Simulation summary

According to HSE06, substitutional Zn at the In site with added H near the interface between amorphous Al2O3 and bixbyite In2O3(001) (3.9 Å into the bixbyite In2O3 from interface 1) (remark: one site in one model; not checked against measurements) has a binding energy (positive if bound) relative to interstitial H 7.3 Å into the bixbyite In2O3 (Fermi level at the VBM of bixbyite In2O3) of -0.05 eV, a binding energy (positive if bound) relative to interstitial H 7.3 Å into the bixbyite In2O3 (Fermi level at mid-gap of bixbyite In2O3) of 0.74 eV and a binding energy (positive if bound) relative to interstitial H 7.3 Å into the bixbyite In2O3 (Fermi level at the CBM of bixbyite In2O3) of 0.74 eV.